Simulation summary

At the PBEsol level, diffusion of the pair of substitutional S and a vacancy on Si sites along the coincidence interface of C54 TiSi2(001) with bcc Ta(110) (matched at 6:15 surface cells, rotated by 10.7°, Ta strained by 1.6% and 0.2%, with a the shortest axis and c the longest) (remark: the same calculation in r2SCAN missed its lab check; an idealized interface) shows a point-defect segregation energy from bulk TiSi2 (negative if exothermic) of -2.12 eV.